DFT results

transition-state theory on rev-vdW-DF2//r2SCAN+rVV10 (no better than guessing on published processes) gives the initial uptake of TiCl4 with no inhibitor on Cu₂O(100) representing native copper oxide (bridging OH density 5.6 nm⁻²) versus a-TiO₂ (OH density 4.1 nm⁻²) (precursor pressure at the surface 10 Pa) (remark: this method missed its lab check on sticking probabilities; first steps on ideal surfaces, not a film's selectivity; one patch of a glass that a learned potential made; the limits are for a further step that takes 1 s or no time; this approach missed its lab check on selectivity; uptake on TiO2 may be too high) a lower limit of log10 of the uptake rate on oxidised Cu over that on TiO2 (350 °C) of -1.1 and a upper limit of log10 of the uptake rate on oxidised Cu over that on TiO2 (350 °C) of 0.0.